Mg2PdIn2 (I4/mmm) | r2SCAN, from the optical spectrum | plasma energy of the free electrons 8.04 eV
tetragonal Y2MgCu2 (No. 127) | r2SCAN | root-mean-square Fermi velocity 3.52 10⁵ m/s
orthorhombic La5CoGa2 (No. 55) | r2SCAN with the coupling to phonons | Sommerfeld coefficient γ in r2SCAN 29.92 mJ/(mol K²)
orthorhombic HfBi (No. 63), gap: HSE06 | Meep, on r2SCAN | mask's difference in best focus between two pitches 9.4 nm | contrast of the mask's dense lines 92.0 %
BiReO4 (Cmcm) | r2SCAN | contrast of the reflectance between polarisations at 633 nm 30 points | mean ε2 of the transitions between bands from 800 to 2500 nm 7.2 | mean absorption of a small sphere in water from 700 to 1350 nm 16.09 μm² per μm³ | mean absorption of a small sphere in water from 400 to 700 nm 23.1 μm² per μm³
cubic Fe7InN2 (No. 225), compare: mixture | LDA against the same mixture relaxed again | energy in LDA above the mixture of its competing phases 33 meV per atom
alpha-MnB2O4, temperature: 300 | Boltzmann equation in the hybrid HSE06 (remark: without scattering by spins) | mean lattice thermal conductivity at 300 K by the Boltzmann equation in HSE06 3.07 W/(m K) | lattice thermal conductivity in its worst direction at 300 K by the Boltzmann equation in HSE06 2.83 W/(m K) | ratio of the best direction's lattice thermal conductivity to the worst's at 300 K by the Boltzmann equation in HSE06 1.20
Ta4MoC4 (I4/m) | r2SCAN, quasi-harmonic to first order | mean linear thermal expansion at 300 K by r2SCAN 5.0 10⁻⁶/K | mean linear thermal expansion from 300 to 1000 K by r2SCAN 6.0 10⁻⁶/K | mean Grüneisen parameter at 300 K by r2SCAN 1.63 | thermal pressure coefficient at 300 K by r2SCAN 4.26 MPa/K
Bi3InTa4O16 (P2) | G0W0 with spin-orbit coupling | calculated band gap 4.31 eV
BaVO3 (Pm-3m) | r2SCAN | bulk modulus 187 GPa
triclinic Sb8Se3S9 (No. 2) | r2SCAN+rVV10 | bulk modulus 29 GPa
Ti2PtGa (I4/mmm), (312) surface | r2SCAN | work function 3.94 eV